Simulation summary

At the PBEsol level, the band of the antisymmetric deformation of CH3 bonded to C (12 modes per cell) at the reacting site after the step O-H* + Hf(OiPr)4 → O-Hf(OiPr)3* + iPrOH on (101)-oriented alpha-cristobalite SiO₂ with 4.9 Q3 Si-OH surface sites per nm² (slab model with a cell area of 1.6 nm²) (remark: such values missed their lab check in r2SCAN+rVV10; another conformer than in r2SCAN+rVV10; the product may have lower forms) shows a harmonic freq. (intensity-weighted avg.) of 1419 cm⁻¹.